DFT results

When the reaction [C2H2N3]* + Ru(tmm)(CO)3 → [C2H2N3]Ru(tmm)(CO)2* + CO (Ru(tmm)(CO)3 = tricarbonyl(trimethylenemethane)ruthenium) at a full inhibitor layer of 1,2,4-triazole (bound by triazole + OH* → C2H2N3* + H2O; 3.4 per nm²) on amorphous SiO2 surface with an OH density of 4.1 nm⁻² (in-plane cell area 1.45 nm², pressure of the gas 10 Pa) is calculated with transition-state theory on ωB97M-V//r2SCAN+rVV10 (remark: not checked against measurements; an unconfirmed saddle; one patch of a glass that a learned potential made; the slab has a lower form; with estimated vibrations), the log10 of the net rate per site in s⁻¹, ignoring competing reactions (150 °C) is -15.9, the log10 of the net rate per site in s⁻¹, ignoring competing reactions (250 °C) is -13.2 and the log10 of the net rate per site in s⁻¹, ignoring competing reactions (350 °C) is -11.4.